Calculated properties

When Co2NiCu [R3m] (+1.6% biaxial strain in the (10-10) plane) is calculated with EAM (force field), the ΔE vs. the undeformed cell is 4.463 meV atom⁻¹ and the half-trace of the in-plane stress tensor (compression negative) is 3.828 GPa.
When BaSrO2 [R-3m] (-3.6% biaxial strain in the (11-20) plane) is calculated with PET-OMat-S (machine-learned potential), the ΔE vs. the undeformed cell is 25.25 meV atom⁻¹ and the half-trace of the in-plane stress tensor (compression negative) is -5.869 GPa.
We ran GGA-PBE on LiCuZrS3 [Cmcm] (+0.75% biaxial strain in the (001) plane) and found that its ΔE vs. the undeformed cell is 0.573 meV atom⁻¹ and its half-trace of the in-plane stress tensor (compression negative) is 0.804 GPa.
We ran SevenNet-l3i5 (machine-learned potential) on HfSnGe2O8 [I-4] (+1.6% uniaxial strain along [001], other dimensions held) and found that its ΔE vs. the undeformed cell is 1.909 meV atom⁻¹ and its stress along the uniaxial loading direction (positive for tension) is 3.477 GPa.
We ran PET-OMat-S (machine-learned potential) on monoclinic TaSi3C2Ge2 [Pm] (-0.8% strain applied along the [100] axis) and found that its ΔE vs. the undeformed cell is 0.562 meV atom⁻¹ and its stress along the uniaxial loading direction (positive for tension) is -1.608 GPa.
When monoclinic GaAl3N4 [C2/m] (-1% equibiaxial strain in (001)) is calculated with SevenNet-0+D3(BJ) (machine-learned potential), the ΔE vs. the undeformed cell is 2.523 meV atom⁻¹ and the half-trace of the in-plane stress tensor (compression negative) is -4.096 GPa.
When cubic silver selenide (Ag2Se) [Fm-3m] (-1.2% equibiaxial strain in (001)) is calculated with PET-OMAD-S (machine-learned potential), the ΔE vs. the undeformed cell is -0.418 meV atom⁻¹ and the half-trace of the in-plane stress tensor (compression negative) is 0.260 GPa.
We ran PET-OMat-S (machine-learned potential) on cubic cadmium fluoride ((111)-plane biaxial strain: +2%, cell clamped out of plane) and found that its ΔE vs. the undeformed cell is 6.273 meV atom⁻¹ and its half-trace of the in-plane stress tensor (compression negative) is 3.541 GPa.
We ran MACE-MPA-0 (machine-learned potential) on monoclinic GeSn2N4 [P21/m] (shear strain of +1.8% between the [100] and [010] directions) and found that its ΔE vs. the undeformed cell is 0.255 meV atom⁻¹ and its shear stress component is 0.323 GPa.
When cubic perovskite rubidium manganese fluoride [Pm-3m] (uniaxial [110] strain of +3%, laterally clamped) is calculated with DFT-LDA (remark: doubtful), the ΔE vs. the undeformed cell is 4.352 meV atom⁻¹.
We ran GGA-PBE on Co3InSnS2 [R-3m] (+3% biaxial strain in the (11-20) plane, other dimensions held) and found that its ΔE vs. the undeformed cell is 17.96 meV atom⁻¹ and its half-trace of the in-plane stress tensor (compression negative) is 5.792 GPa.
When monoclinic Mg2CdZnO4 [Pm] ((001)-plane biaxial strain: +1.6%, cell clamped out of plane) is calculated with MACE-MPA-0 (machine-learned potential), the ΔE vs. the undeformed cell is 4.523 meV atom⁻¹ and the half-trace of the in-plane stress tensor (compression negative) is 3.285 GPa.